DFT results

Formula; Symmetry; Theory; V/N [Å³ per atom]
PtGe4S3Te2; I4mm; GGA-PBEsol; 21